compound	system	theory	Q_Bader(adsorbate), net [e]	adsorption-induced work function change [eV]
aminobenzene on an otherwise adsorbate-free Ru(101̄0) facet	non-dissociative adsorption, θ = 1.09 nm⁻²	r2SCAN+rVV10	-0.43	-1.39